Q: What does HSE give for InAlO3 (indium aluminum oxide) [R3c, no. 161] (+1.5% biaxial strain in the (11-20) plane)?
A: The calculated band gap is 4.02 eV.